DFT results

Crystal & Symmetry & System & Method & Remark & Result \\
\hline
LiCa₂AgCl₆ & R3 & under biaxial strain of -1% in the (0001) plane & DFT-PBEsol & - & m_e* 0.48 m_e \\
La₂NiZnO₆ & R3̄ & - & DFT-PBEsol & - & m_e* 1.78 m_e \\
SrCdCr₂O₈ & I4̄m2 & - & PET-OMAD-S (machine-learned potential) & - & lowest zone-center optical phonon frequency (negative if imaginary) -41.05 cm^-1 \\
high tridymite (silica) & - & [112̄0]–[0001] shear strain: +1.5% & DFT (r2SCAN) & - & energy difference ΔE with respect to the unstrained lattice 0.632 meV per atom; shear component of the stress tensor 0.740 GPa \\
W3Ir & Pm-3n & - & MACE-MPA-0 (machine-learned potential) & - & average volume per atom 15.3 Å³ per atom \\
C₁₀H₁₆N₂O₂ & P1̄ & pressurized to 1.5 GPa & G0W0+BSE & - & binding energy of the first direct exciton 1.215 eV; first bright exciton energy E_X 3.879 eV; refractive index at λ = 589 nm from the Bethe–Salpeter equation 1.798 \\
K₂In₂IBr₅ & P1 & - & evGW0@r2SCAN & - & computed electronic band gap 2.37 eV \\
MoW₃S₇Te & P3m1 & - & vdW-DF2 & - & m_e* 0.47 m_e \\
MgSc₂SiN₄ & I4̄2m & cell parameters taken from MgGa₂SiN₄ & DFT (r2SCAN) & - & mean nearest-neighbour distance 1.823 Å; average distance from the Sc site to its 4 nearest neighbors 2.003 Å \\
CuAg₂NbS₃Te & Cc & - & hybrid DFT (HSE06) & - & computed electronic band gap 2.21 eV \\
W₂Re₂Se₅Te₃ & P3m1 & - & rev-vdW-DF2 & - & average volume per atom 22.1 Å³ per atom \\
La2Cr3Si & P63/mmc & on the lattice of U2Cr3Si & hybrid DFT (HSE06) & - & mean density of states in a window of roughly ±0.4 eV centred on E_F 0.705 states/eV per atom \\
VCr₂CoRh₄ & I4/mmm & pressurized to 1.5 GPa & DFT (r2SCAN) & doubtful & net magnetic moment μ 0.17 μB per atom \\
Co₃Pd₄Ni & Pmm2 & +0.5% uniaxial strain parallel to [010] & DFT (r2SCAN) & - & net magnetic moment μ 1.03 μB per atom \\
SmAu₂Ge₂ & I4/mmm & - & WC & - & net magnetic moment μ 1.15 μB per atom \\
HfZrO4 & Cmmm & - & hybrid DFT (HSE06) & - & unit-cell parameter a 6.830 Å; length of lattice vector b 6.846 Å; length of lattice vector c 3.226 Å; crystallographic density D_x 7.346 g/cm3; mean nearest-neighbour distance 2.083 Å; minimum first-shell coordination distance d_min of O 2.078 Å \\